DFT results

Compound, Case, Functional, Remark, "Baseline mean ICOHP per surviving Si–O back bond, prior to modification, surface Si that goes on to bond 1 added F [eV]", "Mean ICOHP of the intact Si–O back bonds after modification, for surface Si bonded to 1 added F [eV]"
"α-quartz SiO2(0001) with 9.7 F per nm², after replacing 1.4 O per nm² by 2 F each", 1.44 nm² cell, r²SCAN+rVV10, from a provisional projection, -9.15, -9.28